DFT results

Calculations on a Ga atom (bonded to 4 O; 3.82 Å from the defect) at an O vacancy holding one H (charge +1; as H on metal; the missing O was bonded to 3 In and 1 Ga; nearest metals Ga at 2.1 Å, In at 2.2 Å, In at 2.3 Å, In at 2.6 Å and Zn at 3.6 Å) in a-InGaZnO (In:Ga:Zn = 3:2:1) with HSE06 on r²SCAN geometries (remark: such values missed their lab check; a learned potential made the glass) yield a C_Q(⁷¹Ga) of 10.3 MHz.

Calculations on a Ga atom (bonded to 4 O; 3.47 Å from the defect) at an O vacancy holding one H (charge +1; as H on metal; the missing O was bonded to 1 In, 1 Ga and 2 Zn; nearest metals Ga at 1.9 Å, Zn at 2.0 Å, In at 2.1 Å, Zn at 2.6 Å and Ga at 3.5 Å) in amorphous phase of InGaZnO4 (270 K/ps quench) with DFT-r2SCAN (remark: such values missed their lab check; a learned potential made the glass) yield a C_Q(⁷¹Ga) of 19.1 MHz and an asymmetry parameter η of the electric field gradient tensor of 0.41.